Formula; Space group; System; Theory; Result
Mg2Zn2Se3Te; Cm; -; PET-MAD-S 1.6 (machine-learned potential); bulk modulus K 50 GPa
YCl₃; -; free-standing 2D crystal; HSE; theoretical band gap 6.46 eV